Calculated properties

thiospinel CuS4Zr2 by r²SCAN => formation energy -1.55 eV atom⁻¹
Br5Ta in #12 by r2SCAN+rVV10 => mean atomic volume 31.2 Å³/atom
Mn3Na5P4 in #111 by r²SCAN => crystal density 2.83 g cm⁻³, decomposition energy ΔEd (compound minus competing phases) 87 meV per atom, atomization energy per atom 2.95 eV atom⁻¹, electronic DOS g(EF) 0.43 per eV per atom
C6Cs2CuIrN6 in #225 by r2SCAN+rVV10 => computed energy gap 2.14 eV